Simulation summary

Q: What does DFT-PBE give for ReMgSr2O6 [Fm-3m, cubic]?
A: The lattice parameter a is 7.973 Å, the density ρ is 6.314 g/cm³, the mean NN distance is 2.123 Å, the shortest bond length from Re to its first coordination sphere is 1.935 Å and the longest Re–neighbour distance in the first coordination sphere is 1.935 Å.

Q: What does DFT-PBE give for Sn4S7Se [R3m, rhombohedral]?
A: The lattice parameter a is 7.522 Å, the unit-cell parameter c is 18.20 Å, the density ρ is 4.346 g/cm³ and the mean NN distance is 2.609 Å.